DFT results

Formula, Space group, System, Method, Vacuum work function [eV]
Ti2GaN MAX phase, -, "(10-11)-oriented surface, N termination above Ga", r2SCAN, 4.34
TbPdIn, P-62m, "(10-10) surface, ending in In over Pd", r2SCAN, 4.20
Dy2CuGe6, Amm2, "(011) surface, ending in Ge over Dy, Ge and Ge", r2SCAN, 4.05
SrPd2Ge2, "I4/mmm, tetragonal", "(0 0 1)-oriented surface, Ge termination above 2 Pd", r2SCAN, 4.55
Mg2CoIr5B2, "P4/mbm, tetragonal", "(1 1 0)-oriented surface, MgIr2 termination above B", r2SCAN, 4.81
Co4Ni3, "Immm, orthorhombic", "(0 1 1)-oriented surface, Ni termination above Co", r2SCAN, 4.60
Hg3TeS2, "Cc, monoclinic", "(1 1 0)-oriented surface, Te termination above Hg and Te", r²SCAN+rVV10, 5.06
Sc6MgIn, "P4/mmm, tetragonal", "(1 0 0)-oriented surface, Sc2MgIn termination above 4 Sc", r2SCAN, 3.24
MoB-type tungsten monoboride, -, "(0 0 1)-oriented surface, B termination above W", r2SCAN, 4.56
SrPdPt, Imma, "(001) surface, ending in 2 Pd over Sr", r2SCAN, 3.85
BaV8O16, "P-1, triclinic", "(0 0 1)-oriented surface, a half layer of O termination above Ba", r2SCAN, 3.71
YPd2Si2, "I4/mmm, tetragonal", "(1 0 1)-oriented surface, Pd termination above Si", r2SCAN, 4.88
Zr5C3As2, "R-3m, rhombohedral", "(10-11)-oriented surface, As termination above Zr, Zr, C, C and Zr", r2SCAN, 4.27
Sc5TiN6, "C2/m, monoclinic", "(0 1 0)-oriented surface, Sc2N2 termination above ScTiN2", r2SCAN, 2.10
ScFe4Al, "F-43m, cubic", "(1 0 0)-oriented surface, 2 Fe termination above Al", r2SCAN, 3.72
MgIr3Si7, "R-3c, rhombohedral", "(10-11)-oriented surface, IrSi termination above Mg", r2SCAN, 4.43